PBEsol predicts that the (001) surface of Zr4TiC5 in I4/mmm (11.5 Å film) has a WF of 4.2 eV.

MACE-MPA-0 (machine-learned potential) predicts that O3 Se1 Zn2 in Pn-3m has a V/N of 13 Å3/atom.

r2SCAN gives an Ag atom occupying a Pd lattice site (AgPd) in 1T-palladium ditelluride (1 in every 9 substituted) a density of electronic states g(E) within roughly 0.4 eV on either side of the Fermi level of 0.473 states/eV per atom.

BEEF-vdW predicts that Sb1 Sc2 Te1 in P4/mmm (remark: doubtful: it includes the strain energy of another functional's geometry) has a heat of formation of -1.0 eV/atom.

BEEF-vdW predicts that the (101) surface of IrNiCu4 in P4/mmm (10.1 Å film) has a density of electronic states g(E) within roughly 0.2 eV on either side of the Fermi level of 0.846 states/eV per atom.

PBEsol predicts that a (100) slab of In3 N2 P1 in Imm2 (t_film = 5.6 Å) has an E_surf of 1.0 J/m^2.

vdW-DF3-opt2 gives a (001) slab of Al2 Pd1 Pt8 in C2/m (t_film = 5.9 Å) a WF of 5.2 eV.

HSE06 gives the (100) surface of InGaWO6 in P-421m (4.7 Å film) a nearest-neighbor distance averaged over all atoms of 1.839 Å, a geometric slab thickness excluding atomic radii of 4.615 Å and a closest atom–atom distance of 1.747 Å.

PBE0-1/3 predicts that a neutral missing S atom (VS) (site 1 of 7) in Hf1 S7 Se1 Zr3 in P3m1 (36-atom simulation cell) has a calculated largest energy gap near the Fermi level of 1.185 eV and a calculated ε(lowest unoccupied) − ε(highest occupied) of 0.000 eV.

r2SCAN+SOC gives a neutral missing Ir atom (VIr) (site 2 of 2) in Ir2 Pb1 Y5 in Fmmm (32-atom cell, chemical potentials of the pure elements) (remark: doubtful: it includes the strain energy of another functional's geometry) an E_f of 2.4 eV.

LDA gives a neutral missing Ti atom (VTi) (14-fold site) in N2 Ti4 Zn1 in Cmcm (42-atom cell, chemical potentials of the pure elements) (remark: doubtful: it includes the strain energy of another functional's geometry) an E_f of 3.9 eV.

PBEsol predicts that Au1 Cu6 Pd2 Pt3 in I4mm has a heat of formation of -0.1 eV/atom.

HISS predicts that Cu2HgSiSe2Te2 in Fmm2 has a calculated direct band gap of 1.155 eV.

r2SCAN predicts that a (010) slab of Be1 S2 Zn1 in Pmn2_1 (t_film = 14.5 Å) has an ionization potential (IP) of 6.2 eV.

HSE06 predicts that AuCu4Mg4 in I4/mmm has a heat of formation of -0.1 eV/atom.

HSE06 predicts that Al substituting for Hg (site 2 of 2) in Hg2Zn3Se4Te in Cm (1 in 6) (remark: doubtful: it includes the strain energy of another functional's geometry) has an energy of substitution of -0.7 eV.

HSE12s predicts that a (100) slab of Mo7 V5 in C2/m (t_film = 12.9 Å) (remark: doubtful) has a density of electronic states g(E) within roughly 0.2 eV on either side of the Fermi level of 0.656 states/eV per atom.

PBEsol predicts that Zn substituting for In in a sheet of InGeS3 (1 in 8) has an energy of substitution of 1.3 eV.

PBEsol+DMFT predicts that B2 Mo2 Ta1 in P4/mbm has a largest local d moment surviving at long times in the paramagnet of 0.068 μB, a maximum instantaneous local moment of a d shell of 1.708 μB and a QP mass enhancement of 1.056.

PBEsol predicts that a (100) slab of Mg1 Rh1 Zr1 in P4/nmm (t_film = 13.0 Å) has an E_surf of 1.9 J/m^2.

LDA predicts that a (010) slab of Ag1 Sn5 in Cmmm (t_film = 22.0 Å) (remark: doubtful: it includes the strain energy of another functional's geometry) has an E_surf of 0.6 J/m^2.

rVV10 predicts that a neutral missing vanadium atom (Va_{V}) in F12 Ni1 V2 in P-1 (45-atom cell, chemical potentials of the pure elements) (remark: doubtful: the run may have ended in a false, metastable or unconverged electronic or spin state) has an E_f of 17.7 eV.

r2SCAN gives Co3 Ir1 Nb4 Pb4 in P-43m an elastic Debye temperature θ_D of 293.1 K.

PBEsol predicts that a thin film exposing the (010) face of Mg2 Si1 Zn1 (≈8-Å-thick layer with the outermost Mg substituted by Al, indices in the ordered crystal's lattice basis) has a WF of 4.2 eV.

LDA gives a Co atom occupying a Si lattice site (CoSi) in hexagonal pentaniobium trisilicide (1 in every 12 substituted) a density of electronic states g(E) within roughly 0.4 eV on either side of the Fermi level of 0.726 states/eV per atom.

MACE-MPA-0 (machine-learned potential) predicts that Ga5 Pt1 Rh4 in P4/mmm has a heat of formation of -0.7 eV/atom.

HSE06 predicts that Cs3 Na1 S2 in P-4m2 has a V/N of 41 Å3/atom.

PET-OMAD-S (machine-learned potential) predicts that W substituting for V in Ti3VC2N2 in P4/mmm (1 in 4) has an energy of substitution of 1.2 eV.

MS-B86bl predicts that a neutral missing Al atom (VAl) (site 4 of 5) in Al9 Mo2 Ni1 in P1 (36-atom cell, chemical potentials of the pure elements) (remark: doubtful: it includes the strain energy of another functional's geometry) has an E_f of 1.8 eV.

mBEEF gives a neutral S antisite on the Se site (SSe) (site 2 of 7) in Pt2 S1 Se7 Ti2 in P3m1 (36-atom simulation cell) a density of electronic states g(E) within roughly 0.4 eV on either side of the Fermi level of 0.312 states/eV per atom.

PBEsol gives a (0001) slab of Ag3 Mg1 Zn3 in P6_3/m (t_film = 9.0 Å) an E_surf of 1.0 J/m^2.

LDA gives a two-dimensional crystal of Ga1 I4 Y1 in C2/m (3-layer slab) (remark: doubtful: the result may have an error that comes from the set-up or the analysis) an average electron effective mass of 0.54 m₀.